Calculated properties

the transfer of one I atom from adsorbed Al(Me-amd)I2 to the Al/Ir-terminated IrAl(110) surface to give adsorbed Al(Me-amd)I (Me-amd: N,N'-dimethylacetamidinate) was studied in optB88-vdW//rev-vdW-DF2 (remark: this method puts whole depositions too far uphill; an adsorbate has partly split), where its ΔrE for separately adsorbed species equals -0.54 eV.
Within r2SCAN meta-GGA, an H atom (neighbours Zn at 1.63 Å (which has 3 O), Zn at 1.71 Å (3 O); nearest O at 2.49 and 2.79 Å) at an O vacancy holding one H (charge 0; as H on metal; the missing O was bonded to 5 Zn; nearest metals Zn at 2.0 Å, Zn at 2.2 Å, Zn at 2.2 Å, Zn at 2.4 Å and Zn at 2.5 Å) in a-Ga-Zn-O (cation ratio Ga:Zn = 1:5) (remark: not checked against measurements; a learned potential made the glass; it may ionize in a larger cell; this form is never the stable one in HSE06) is found to have an isotropic ¹H HFCC of 49.5 MHz, a principal hyperfine parameter Aii of ¹H (smallest in magnitude) of 46.9 MHz, a middle eigenvalue of the ¹H hyperfine matrix (ordered by magnitude) of 47.2 MHz and a principal value of A(¹H) with the largest magnitude of 54.4 MHz.
Within r2SCAN meta-GGA, F diffusion along the W(110)/N-terminated TiN(111) coincidence interface (matched at 14:13 surface cells, rotated by 0.8°, TiN strained by 0.8% and -2.2%) (remark: this method missed its lab check; an idealized interface; metastable, as the host can rebuild around the defect) is found to have an interstitial F migration energy along [1̄11] of 1.88 eV and an interstitial F migration energy along [11̄2] of 1.88 eV.
The nearest metal to an H on metal at interstitial H (charge -1) in a-InGaZnO₄ was studied in r²SCAN ΔSCF (remark: not checked against measurements; a learned potential made the glass; without the cell's charged background, about 0.2 eV higher per unit of positive charge; some sites include a lasting rearrangement of the glass; most sites probably have a lower form), where its minimum Zn 2p core-level binding-energy shift over 31 Zn sites (relative to the Zn mean in the defect-free film) equals -0.56 eV, its Zn 2p chemical shift with respect to the average Zn 2p binding energy in the defect-free film, highest of 31 sites where that atom is zinc equals 0.52 eV and its Zn 2p core-level binding energy shift relative to the Zn average in the defect-free film, averaged over the 19 sites bonded to 3 O and 1 H equals 0.03 eV.
Within r²SCAN+rVV10, fluorinated MgO(111) with 13.1 bridging F per nm² and 8.7 adsorbed HF per nm² (0.92 nm² cell) (remark: a rebuilt layer, which a real surface needn't reach; from a provisional projection) is found to have an initial mean ICOHP of the O–Mg back bonds that survive modification, for surface O that ends up lifted and bonded to 1 added H of -1.30 eV and a post-modification average ICOHP of the intact back-bonds to Mg from a raised surface O coordinated to 1 added H of -1.71 eV.
the gas-phase dissociative electron attachment e⁻ + MgCl(NEtMe) → MgCl⁻ + NEtMe was studied in r²SCAN-D4//ωB97X-D3(BJ) (remark: not checked against measurements), where its reaction threshold energy from thermochemistry at 0 K equals 1.28 eV.
Within ωB97M-V/SMD//B3LYP-D4 with 12 explicit outer waters and a learned potential's vibrations, the aqueous conversion of [Ca(C2H3O2)(OH)(H2O)4] (capped octahedral, singlet, ligand bound by 2 carboxyl O) to [Ca(C2H3O2)(OH)(H2O)5] (capped trigonal prismatic, singlet, ligand bound by 1 carboxyl O) (balanced by liquid water; ligand, in any protonation state: acetate) (remark: not checked against measurements; unsure by about 10 kJ/mol) is found to have a change in standard Gibbs free energy at 25 °C of 26.0 kJ/mol.
Within r²SCAN+rVV10, the etch step (*Ge)(*Si)(*SiF)GeF + F2(g) → (*Ge)(*SiF)GeF2 + *SiF (F2 breaking the Ge-Si back bond) on Si0.5Ge0.5(100)-(2×1), with one F on each dimer atom (at the Ge that starts bonded to F at 1.75, Si at 2.40, Si at 2.47 and Ge at 2.44 Å, whose 2.40 Å bond breaks, 1.22 nm² cell) (remark: its k-points omit Γ, so the gap may be too wide; one random arrangement of the alloy) is found to have a calculated band gap of the thin slab before the reaction step, including surface states of 1.41 eV and a calculated post-step slab gap (thin slab, incl. surface states, free of gaseous products) of 1.54 eV.
The reaction Si-H + H2S → Si-SH + H2 of one molecule with one Si-H bond in non-crystalline SiC hydrogenated to 42 at.% H (cell formula Si₄₀C₄₄H₆₀) (at one 1.49 Å bond picked for a low transition state, with the attacked Si bonded to 1 H and 3 C, and the leaving H to 1 Si, in the product) was studied in r²SCAN+rVV10 (remark: the glass is a bond-switching model), where its separation between the Si under attack and the incoming molecule's S equals 2.15 Å.
Within binary-encounter-Bethe (BEB) theory on G0W0 levels//ωB97X-D3(BJ), gaseous HNO (name: nitroxyl) (remark: not checked against measurements) is found to have an electron-impact total ionization cross section (TICS) at 12 eV of 0.114 Å², an electron-impact total ionization cross section (TICS) at 15 eV of 0.341 Å², an electron-impact total ionization cross section (TICS) at 20 eV of 0.866 Å², an electron-impact total ionization cross section (TICS) at 30 eV of 1.96 Å², an electron-impact total ionization cross section (TICS) at 50 eV of 3.09 Å² and an electron-impact total ionization cross section (TICS) at 70 eV of 3.49 Å².
An In atom (bonded to 4 O; to 5 O without the defect; 2.69 Å from the defect) at an O vacancy (charge 0; the missing O was bonded to 2 In and 1 Ga; nearest metals In at 1.6 Å, Ga at 1.8 Å, In at 2.7 Å, Ga at 3.0 Å and Ga at 3.3 Å) in amorphous In-Ga oxide (In:Ga = 1:2) was studied in r2SCAN meta-GGA (remark: not checked against measurements; a learned potential made the glass; with the core hole its sign may differ), where its In 1s BE shift (initial state only) vs. mean In BE of the defect-free film equals 0.32 eV and its initial-state contribution to the In 1s binding energy shift, referenced to the same atom with no defect present equals 0.48 eV.
Within r2SCAN meta-GGA, an In atom (bonded to 6 O; 3.32 Å from the defect) at an O vacancy holding one H (charge +1; as H on metal; the missing O was bonded to 2 In and 2 Zn; nearest metals Zn at 1.8 Å, In at 2.2 Å, In at 2.2 Å, Zn at 2.9 Å and Zn at 3.5 Å) in In-Ga-Zn oxide (amorphous, 5:1:3 metal atomic ratio) (remark: such values missed their lab check, which had only other elements; a learned potential made the glass) is found to have a quadrupole coupling constant C_Q of ¹¹⁵In of -247 MHz and a quadrupole asymmetry parameter η of 0.61.
Within r2SCAN meta-GGA, an O atom (bonded to 2 In and 2 Zn; to 1 In and 2 Zn without the defect; 3.51 Å from the defect) at interstitial H (charge -1; as a hydroxyl; nearest metals Zn at 2.5 Å, Zn at 2.7 Å, In at 2.7 Å, In at 3.0 Å and In at 3.0 Å) in a-In-Zn-O (cation ratio In:Zn = 2:1) (remark: not checked against measurements; a learned potential made the glass; the structure isn't a minimum in HSE06; it may ionize in a larger cell; metals trap two of the electrons, and in HSE06 such forms are almost never as stable as charge +1; includes a lasting rearrangement of the glass; without the cell's charged background, about 0.2 eV higher per unit of positive charge; with the core hole its sign may differ) is found to have an O 1s BE shift (initial state only) vs. mean O BE of the defect-free film of 0.04 eV and an initial-state contribution to the O 1s binding energy shift, referenced to the same atom with no defect present of 0.30 eV.
V_Al-B_Al in AlN (charge -1, spin 1, about C1 symmetry, nucleus: Al with 4 N at 1.88 to 1.94 Å, 1.94 Å from the atom with the most spin) was studied in DD-PBE0 on HSE06 geometries (remark: the isotropic part lacks core polarization), where its ²⁷Al Fermi contact coupling A_iso equals -13.8 MHz and its ²⁷Al anisotropic hyperfine constant b (A∥ = a + 2b) equals 0.36 MHz.
Within rev-vdW-DF2, a bilayer of BiTeI (Te-Bi-I from the bottom) in AbC BcA stacking (sites lettered from the bottom, anions in capitals) (remark: not checked against measurements) is found to have an E_VBM − E_vac (top side) of -6.070 eV and an EC − E_vac,top of -4.874 eV.
The reaction H2Se(g) → SeH* + H* (dissociative adsorption; SeH goes to the In atom and H to the P atom) at the two atoms of one dimer (bare In and bare P) on clean mixed-dimer InP(001)-2×4 (2.77 nm² cell) was studied in RPBE//r²SCAN+rVV10 (remark: not checked against measurements), where its E(pre-reaction complex) − E(surface) − E(gas-phase reactant) equals -0.06 eV and its final-state energy referenced to the separated reactants equals -1.00 eV.
Within HSE06 on r²SCAN geometries, an In atom (bonded to 5 O; 3.10 Å from the defect) at interstitial H (charge -1; as H on metal; nearest metals Ga at 1.6 Å, In at 2.3 Å, Ga at 3.0 Å, In at 3.1 Å and Ga at 3.2 Å) in a-In-Ga-O (cation ratio In:Ga = 1:5) (remark: such values missed their lab check, which had only other elements; a learned potential made the glass; usually not the lowest form at this charge) is found to have a quadrupole coupling constant C_Q of ¹¹⁵In of -178 MHz.
BAs (F-43m) at 6.25% C occupancy of the B site (2.3×10²¹ C atoms per cm³) (periodic array of neutral dopants, at the undoped r2SCAN lattice, no spin-orbit coupling) was studied in LAK on r²SCAN geometries (remark: the same calculation in HSE06 missed its lab check; the band is ill-defined at some k-points; the Fermi level is uncertain), where its Fermi energy referenced to the VBM equals 2.013 eV.
the reaction Ru(cyclo[CH2CHCHCHCHCH])(PhEt)* → Ru(PhEt)* + cyclo[CH2CHCHCHCHCH]* on Ru(10-11) (PhEt: ethylbenzene) was studied in harmonic transition-state theory on r²SCAN+rVV10//rev-vdW-DF2 (remark: the same calculation in rev-vdW-DF2 missed its lab check on barriers; an adsorbate's ring lies on the surface, and has nearly left its metal; the saddle is mainly another motion than the bond's breaking), where its log10 k_fwd (s⁻¹) at 200 °C equals 10.6, its log10 k_fwd (s⁻¹) at 300 °C equals 11.0 and its log10 k_fwd (s⁻¹) at 400 °C equals 11.3.
Within r2SCAN meta-GGA, O vacancy near the amorphous La₂O₃/amorphous HfO₂ interface (5.2 Å into the amorphous HfO2 from interface 2, at a site bonded to 3 Hf, Fermi level at the VBM of amorphous La2O3, against O2 molecules) (remark: one site in one model; not checked against measurements) is found to have an E^f (q = -1) of 9.90 eV and an E^f (q = -2) of 13.50 eV.
Within PBE0-D3(BJ)//ωB97X-D3(BJ), the gas-phase protolysis MoF5 + H2O2 → Mo(OOH)F4 + HF (remark: the same calculation in ωB97M-V missed its lab check on activation energies) is found to have an activation enthalpy at 298 K relative to the separated reactants on the doublet surface of -8.6 kJ/mol.
SiHI2 adsorbed on Co/Si-terminated CoSi(100) precovered with 2.6 acac per nm² (1.56 nm² cell, acac: acetylacetonate) was studied in rev-vdW-DF2, where its nearest surface Co distance from adsorbate Si equals 2.21 Å, its d_max(I-Si) within the adsorbate equals 2.60 Å and its intra-adsorbate Si–H bond length equals 1.50 Å.
Within RPBE ΔSCF on r²SCAN+rVV10 geometries, a C atom (bonded to 3 H and N; one of 6 alike) of intact adsorbed Al(NMe2)3 on bare Rh(111) surface (coverage 1.01 per nm²) (remark: not checked against measurements) is found to have a core-level C 1s binding-energy shift (relative to C bonded to 3 H and N in gaseous Al(NMe2)3, after adding the adsorbate-free surface's work function) of -0.67 eV.
Within r²SCAN+rVV10//rev-vdW-DF2, Si₂H₆(a) → SiH₃SiH₂(a) + H(a) on Si-terminated Mo₃Si(110) predosed to a coverage of 17.7 F atoms/nm² (1.35 nm² cell) (remark: the same calculation in rev-vdW-DF2 missed its lab check on clean surfaces' barriers; the surface itself rearranges; it may split as it lands; the layer rearranges into a higher form than its reference, and a lower one may exist) is found to have a reaction barrier measured from the adsorbed reactant of 2.73 eV.
an N dangling bond (backed by three Ga) with added F near the interface of Al2O3 on Al0.25Ga0.75N(0001) (1.2 Å into the Al0.25Ga0.75N from interface 2, the N face, (000-1), of Al0.25Ga0.75N against Al2O3) was studied in HSE06 hybrid DFT (remark: one site in one model; the site was built around H, so may be tight; a lower structure may be missing; not checked against measurements), where its F binding energy (positive if bound) relative to interstitial F 5.1 Å into Al₀.₂₅Ga₀.₇₅N, Fermi level at the Al₀.₂₅Ga₀.₇₅N VBM equals 3.87 eV.
Within HSE06 on r²SCAN geometries, an O atom (bonded to 4 In; 3.90 Å from the defect) at an O vacancy (charge +2; the missing O was bonded to 4 In; nearest metals In at 2.5 Å, In at 2.6 Å, In at 2.7 Å, In at 2.8 Å and Ga at 2.9 Å) in a-In-Ga-O (cation ratio In:Ga = 3:1) (remark: such values missed their lab check; a learned potential made the glass) is found to have a C_Q(¹⁷O) of 2.96 MHz.
Ta migration by the vacancy mechanism in Mo3Al (Pm-3n) (on Mo's site, paired with a vacancy of Mo) was studied in optB86b-vdW on r²SCAN geometries (remark: the same calculation in r2SCAN missed its lab check; an upper bound), where its extrinsic diffusion activation energy (fixed vacancy concentration) equals 3.39 eV.
Within PBEsol + Landauer transport, W substituting for Si at the (113) twin boundary in C54 TiSi2 (2.79 solute atoms per nm², with a the shortest axis and c the longest) (remark: the same calculation in r2SCAN missed its lab check on pure metals' clean boundaries; may not be converged) is found to have an additional specific resistance due to the solute of 0.080 fΩ m², a Sharvin-corrected specific resistance of 1.74 fΩ m², a mean reflection coefficient for electrons of 51.1 % and a conductance per area from the Landauer formula of 0.2935 ×10¹⁵ S/m².
Within r²SCAN+rVV10 + harmonic transition-state theory on rescaled r²SCAN geometries and vibrations, phosphorus interstitial migration in ZrN (No. 225) (at rest P takes a site of N and pushes that atom out) (remark: not checked against measurements; the small cell strains the saddle, raising its energy; most of the impurity would be trapped at vacancies, so a measured diffusivity would be lower) is found to have a log10 diffusivity (m²/s, T = 100 °C) of -46.3, a log10 diffusivity (m²/s, T = 400 °C) of -28.5, a log10 diffusivity (m²/s, T = 800 °C) of -20.3, a diffusion Ea (local Arrhenius slope, 400 °C) of 2.95 eV and a log10 of the diffusion pre-exponential factor D0 (m²/s) at 400 °C of -6.4.
The band of the bend of OH bonded to Ru and Si (one mode per cell) at the reacting site after the step O-Ru(C5H5)* + H2O → O-Ru(OH)* + CpH (earlier: RuCp2 binds at O-H and loses Cp as CpH) on α-cristobalite SiO2(101) with 4.9 single silanols per nm² (1.6 nm² cell) was studied in DFT (PBEsol) (remark: not checked against measurements; the product may have lower forms), where its IR intensity per cell with the field normal to the surface equals 2.9 km/mol.
COOH on Cl-precovered Mo(321) (7.2 Cl/nm²) (1.11 nm² cell) was studied in RPBE//rev-vdW-DF2 (remark: the same calculation in rev-vdW-DF2 missed its lab check on clean surfaces), where its formation energy relative to H₂O(g), CH₄(g) and H₂(g) equals 2.15 eV and its shift in adsorption energy vs. the clean surface (positive if weaker) equals 0.93 eV.
Within r²SCAN ΔSCF, Zn_Ga in GaP (charge -1, atom: Ga with 4 P at 2.34 to 2.37 Å, 3.8 Å from the defect) (remark: such values missed their lab check, which had only other elements; one k-point can split like atoms by about 0.3 eV) is found to have a Ga 2p core-level binding energy shift from the defect-free crystal of -0.34 eV, a Ga 2p BE shift due to initial-state effects, relative to the perfect lattice of -0.34 eV and a final-state relaxation contribution to the Ga 2p BE shift from the perfect-lattice value of 0.00 eV.